First-principles data

PBEsol ΔSCF on r²SCAN+rVV10 geometries gives a Pt atom (bonded to 4 C, and to Si of the surface) of intact adsorbed Pt(MeCp)Me3 on bare Si(100), with buckled dimers (p(2×2)) (coverage 0.85 per nm²) (remark: not checked against measurements; partly dissociated, with a bond stretched by over 18%; at best metastable, as a reacted form is lower; less sure, as electrons probably drifted into a level that the hole pulls down; less sure for a transition metal in a compound) a core-level Pt 4f7/2 binding-energy shift (relative to Pt bonded to 8 C in gaseous Pt(MeCp)Me3) of -0.55 eV.
ωB97M-V//ωB97X-D3(BJ) predicts that the gas-phase dissociative electron attachment e⁻ + TiCl3(SMe) → TiCl3⁻ + SMe (remark: not checked against measurements; unsure, as CCSD(T) disagrees) has a thermochemical threshold at 0 K of 0.25 eV.